{"compound": "ZrTa4C5 (zirconium tantalum carbide)", "space_group": "C2/m", "system": "-1.2% equibiaxial strain in (001)", "method": "DFT-PBE", "density of states within about 0.2 eV of the Fermi level [states/eV per atom]": 0.286, "energy relative to the unstrained cell [meV/atom]": 7.348, "mean in-plane stress, positive in tension [GPa]": -8.561}